DFT results

With PBEsol, we obtain for Sr₂Cu₄AlGe₃ [C222] an electronic density of states near the Fermi level (within about 0.4 eV) of 0.414 states/eV per atom. With vdW-DF2, we obtain for the Ca₂La₃Ir₂(1 1 0) surface [C2/m] (7.5 Å thick) an electronic density of states near the Fermi level (within about 0.2 eV) of 0.993 states/eV per atom. Calculations on the Sc₂Fe₃Cu(10-10) surface [P6₃/mmc] (8.3 Å thick) with r2SCAN+rVV10 yield a workfunction of 3.5 eV. Calculations on a Ca atom occupying a Sn lattice site (CaSn) (site 1 of 2) in FeSn₂ [Fmmm] (on 1 of 24 sublattice sites) with r2SCAN+rVV10 yield an electronic density of states near the Fermi level (within about 0.4 eV) of 0.448 states/eV per atom, a spin polarisation near the Fermi level of 0.53 %, a net spin magnetisation per cell of 0.594 μB and a maximum site-projected spin moment of 2.627 μB. Calculations on the Zr₂AuAl₂(1 0 0) surface [P4/mbm] (16.4 Å thick) with WC yield an electronic density of states near the Fermi level (within about 0.2 eV) of 0.555 states/eV per atom. Calculations on Dy₂O₂S [P-3m1] with HISS yield a maximum site-projected spin moment of 4.925 μB. In experiments on Dy2O2S (P-3m1), the ordered moment is 8 μB (for Dy, saturation moment, Mössbauer spectroscopy). Calculations on a Zn atom occupying an In lattice site (ZnIn) in InGa₅Sb₆ [P1] (on 1 of 4 sublattice sites) with HSE06 (remark: doubtful) yield a substitution energy of 0.3 eV. With PBEsol, we obtain for Ag substituting for Pt (11-fold site) in MnPt5P [P4/mmm] (1 in 20) an electronic density of states near the Fermi level (within about 0.4 eV) of 0.402 states/eV per atom, a spin polarisation near the Fermi level of 35.43 % and a maximum site-projected spin moment of 3.973 μB. With LDA, we obtain for a neutral Tl vacancy in LiTl2GaF6 [P-3m1] (30-atom cell, from the pure elements) (remark: doubtful: it includes the strain energy of another functional's geometry) a defect formation energy of 2.7 eV. With r2SCAN+SOC, we obtain for Nb₄Ru₅Ir [P-1] a V/N of 15 Å³ per atom. Calculations on the β-NaFeO2-type ZnGeN₂(0 1 0) surface (9.6 Å thick) with HSE06 yield a calculated band gap of 2.9 eV. As measured, bulk ZnGeN2 (Pna21) has a band gap of 3.4 eV (direct). Calculations on the IrRhNi₂(1 0 0) surface [I-4m2] (7.2 Å thick) with HSE06 (remark: doubtful: it includes the strain energy of another functional's geometry) yield a surface energy of 2.7 J/m^2. With r2SCAN, we obtain for the InGa₂P₂Sb(0 1 0) surface [Imm2] (10.3 Å thick) an E_vac − E_VBM of 4.5 eV. Calculations on a neutral H interstitial in HfTiBr6 [P-31m] (24-atom cell) with rVV10 yield an electronic density of states near the Fermi level (within about 0.4 eV) of 0.358 states/eV per atom, a spin polarisation near the Fermi level of 35.03 %, a net spin magnetisation per cell of 0.999 μB and a maximum site-projected spin moment of 0.944 μB. With r2SCAN, we obtain for the In₂S₂Se(0 0 1) surface [C2/c] (11.9 Å thick) an E_vac − E_VBM of 6.7 eV. Calculations on the Fr₂PdBr₆(1 1 1) surface [Fm-3m] (18.6 Å thick) with HSE06 yield a calculated minimum vertical band gap of 2.010 eV. Calculations on a Si atom occupying a Sn lattice site (SiSn) in Au₃In₃Sn [R-3] (on 1 of 4 sublattice sites) with HSE06 yield an electronic density of states near the Fermi level (within about 0.4 eV) of 0.334 states/eV per atom. With WC, we obtain for a P atom occupying an O lattice site (PO) (site 3 of 3) in K₂LiBO₃ [P1] (on 1 of 18 sublattice sites) (remark: doubtful: it includes the strain energy of another functional's geometry) a substitution energy of 6.0 eV. Calculations on the (001) surface of RhGeTe [Pbca] (11.5 Å film) with HSE06 yield a calculated band gap of 0.8 eV. With TM, we obtain for Al substituting for Sn (site 2 of 2) in AgSn2As3 [Cc] (1 in 12) (remark: doubtful: it includes the strain energy of another functional's geometry) a substitution energy of -0.4 eV. With r2SCAN, we obtain for a C atom occupying a N lattice site (CN) in a sheet of HfNAt (on 1 of 8 sublattice sites) an a-axis length of 3.702 Å, a b of 4.172 Å, a thickness between the outermost atoms of 6.521 Å, an average distance from the dopant site to its 4 nearest neighbors of 2.137 Å and a change in the in-plane area per atom of -0.297 %. Calculations on the InTe(1 0 1) surface [I4/mcm] (5.4 Å thick) with MS2 (remark: doubtful: it includes the strain energy of another functional's geometry) yield a surface energy of 0.2 J/m^2. Calculations on the Ru₂Ir₃Zn(1 0 1) surface [P4/mmm] (13.1 Å thick) with vdW-DF3-opt1 yield an electronic density of states near the Fermi level (within about 0.2 eV) of 0.947 states/eV per atom. With MACE-MPA-0 (machine-learned potential), we obtain for Ni₃PdCu [Cmcm] a speed of sound (shear waves, polycrystal) of 2.812 km s⁻¹ and a Debye temperature Θ_D from the average sound velocity of 407.9 K.